DFT results

Bi4 S1 Se1 Te4 [C2/m, #12] by MACE-MPA-0+D3(BJ) (machine-learned potential) → ΔEf -0.3 eV per atom
Mo3 S4 Se2, nanosheet by r2SCAN+rVV10 → IP 5.9 eV
WTeSe [Pm] by LDA → D(E) averaged from about 0.4 eV below to about 0.4 eV above EF 0.275 states/eV per atom
Ni3PtO8 [P-3m1] by rev-vdW-DF2 → density 6.654 g/cm^3, average nearest-neighbour interatomic distance 1.903 Å, lattice parameter a 5.807 Å, cell parameter along the c axis 4.265 Å, average distance d_avg from Ni to the 6 nearest atoms 1.898 Å, average distance d_avg from Pt to the 6 nearest atoms 2.005 Å
C1 N4 Nb3 Ti2 (010) surface [Immm, #71], d_slab = 6.5 Å by PBE → D(E) averaged from about 0.2 eV below to about 0.2 eV above EF 0.421 states/eV per atom
Fe (elemental iron), film with its surfaces parallel to the (110) planes, approx. thickness 8 Å, Co instead of the outermost Fe by WC → magnetic moment per atom 2.2 μB/atom
HfZrN2 [P4/mmm] by rev-vdW-DF2 → D(E) averaged from about 0.4 eV below to about 0.4 eV above EF 0.313 states/eV per atom
Ni-Al compound NiAl₂ [Immm, #71], (001) surface plane, d_slab = 4.0 Å by MACE-MPA-0 (machine-learned potential) → surface energy σ 1.3 J/m²